First-principles data

r2SCAN meta-GGA gives Sc2InAl (space group Pmmm) a Bader partial charge averaged over Sc sites of 1.25 e, a Bader partial charge averaged over In sites of -1.37 e and a Bader partial charge averaged over Al sites of -1.14 e. r2SCAN meta-GGA predicts that Li4CeY3S8 (space group R-3m) has a Bader partial charge averaged over Li sites of 0.91 e, a Bader partial charge averaged over Ce sites of 1.85 e, a Bader partial charge averaged over Y sites of 2.02 e and a Bader partial charge averaged over S sites of -1.45 e. r2SCAN meta-GGA predicts that CaAuSn (space group Pnma) has a Bader partial charge averaged over Ca sites of 1.42 e, a Bader partial charge averaged over Au sites of -1.23 e and a Bader partial charge averaged over Sn sites of -0.19 e. r²SCAN+rVV10 predicts that CaBi3Se6 (space group P2_1/m) has a Bader partial charge averaged over Ca sites of 1.51 e, a Bader partial charge averaged over Bi sites of 1.14 e and a Bader partial charge averaged over Se sites of -0.82 e. r²SCAN+rVV10 gives Cs2RbAg2Br7 (space group I4/mmm) a Bader partial charge averaged over Cs sites of 0.85 e, a Bader partial charge averaged over Rb sites of 0.87 e, a Bader partial charge averaged over Ag sites of 0.65 e and a Bader partial charge averaged over Br sites of -0.55 e. r²SCAN+rVV10 predicts that C12H8CuN4O2 (space group P-1) has a Bader partial charge averaged over Cu sites of 1.17 e, a Bader partial charge averaged over C sites of 0.51 e, a Bader partial charge averaged over O sites of -1.26 e, a Bader partial charge averaged over N sites of -1.39 e and a Bader partial charge averaged over H sites of 0.11 e. r²SCAN+rVV10 gives NaBiCl4 (space group C2/c) a Bader partial charge averaged over Na sites of 0.88 e, a Bader partial charge averaged over Bi sites of 1.74 e and a Bader partial charge averaged over Cl sites of -0.66 e. r2SCAN meta-GGA predicts that Y3Rh9Zn3Si2 (space group P-62m) has a Bader partial charge averaged over Y sites of 1.70 e, a Bader partial charge averaged over Rh sites of -0.85 e, a Bader partial charge averaged over Zn sites of 0.29 e and a Bader partial charge averaged over Si sites of 0.82 e. r2SCAN meta-GGA predicts that Sc5IrGa4 (space group P4/mmm) has a Bader partial charge averaged over Sc sites of 1.44 e, a Bader partial charge averaged over Ir sites of -1.95 e and a Bader partial charge averaged over Ga sites of -1.31 e. r2SCAN meta-GGA gives Tb2Co2Al (space group Immm) a Bader partial charge averaged over Tb sites of 1.31 e, a Bader partial charge averaged over Co sites of -1.44 e and a Bader partial charge averaged over Al sites of 0.26 e. r2SCAN meta-GGA gives Y3Ir2In3 (space group P-62m) a Bader partial charge averaged over Y sites of 1.66 e, a Bader partial charge averaged over Ir sites of -1.88 e and a Bader partial charge averaged over In sites of -0.40 e. r2SCAN meta-GGA predicts that CaPt2AuO6 (space group Cmmm) has a Bader partial charge averaged over Ca sites of 1.61 e, a Bader partial charge averaged over Pt sites of 1.50 e, a Bader partial charge averaged over Au sites of 1.07 e and a Bader partial charge averaged over O sites of -0.95 e. r2SCAN meta-GGA gives Ir2CrGa (space group P4/mmm) a Bader partial charge averaged over Ir sites of -0.93 e, a Bader partial charge averaged over Cr sites of 1.07 e and a Bader partial charge averaged over Ga sites of 0.79 e. r²SCAN+rVV10 gives TlAgTe3 (space group C2/c) a Bader partial charge averaged over Tl sites of 0.50 e, a Bader partial charge averaged over Ag sites of 0.11 e and a Bader partial charge averaged over Te sites of -0.20 e. r2SCAN meta-GGA predicts that Y12Co6Al (space group Im-3) has a Bader partial charge averaged over Y sites of 1.24 e, a Bader partial charge averaged over Co sites of -1.83 e and a Bader partial charge averaged over Al sites of -2.49 e. r2SCAN meta-GGA predicts that Ba2SrOs3O12 (space group R-3m) has a Bader partial charge averaged over Ba sites of 1.66 e, a Bader partial charge averaged over Sr sites of 1.68 e, a Bader partial charge averaged over Os sites of 2.54 e and a Bader partial charge averaged over O sites of -1.05 e. r2SCAN meta-GGA gives Mg3In4Sn (space group C2/m) a Bader partial charge averaged over Mg sites of 1.42 e, a Bader partial charge averaged over In sites of -0.68 e and a Bader partial charge averaged over Sn sites of -1.54 e. r2SCAN meta-GGA predicts that Hf3Cu2Al4 (space group C2/m) has a Bader partial charge averaged over Hf sites of 1.18 e, a Bader partial charge averaged over Cu sites of -1.76 e and a Bader partial charge averaged over Al sites of -0.01 e. r²SCAN+rVV10 gives CoC34O4 (space group R-3m) a Bader partial charge averaged over Co sites of 0.64 e, a Bader partial charge averaged over C sites of 0.12 e and a Bader partial charge averaged over O sites of -1.19 e. r2SCAN meta-GGA predicts that Ti4CrIn3 (space group P4/mmm) has a Bader partial charge averaged over Ti sites of 0.89 e, a Bader partial charge averaged over Cr sites of -0.99 e and a Bader partial charge averaged over In sites of -0.86 e. r2SCAN meta-GGA predicts that Ca2PtGe2 (space group C2/m) has a Bader partial charge averaged over Ca sites of 1.38 e, a Bader partial charge averaged over Pt sites of -1.37 e and a Bader partial charge averaged over Ge sites of -0.70 e. r2SCAN meta-GGA gives Eu4Ir (space group I4_1/amd) a Bader partial charge averaged over Eu sites of 0.62 e and a Bader partial charge averaged over Ir sites of -2.48 e. r2SCAN meta-GGA predicts that LaGdO2Te (space group I4mm) has a Bader partial charge averaged over La sites of 2.00 e, a Bader partial charge averaged over Gd sites of 2.05 e, a Bader partial charge averaged over O sites of -1.36 e and a Bader partial charge averaged over Te sites of -1.32 e. r2SCAN meta-GGA predicts that Pd3AuZn4 (space group P4/mmm) has a Bader partial charge averaged over Pd sites of -0.48 e, a Bader partial charge averaged over Au sites of -0.57 e and a Bader partial charge averaged over Zn sites of 0.50 e.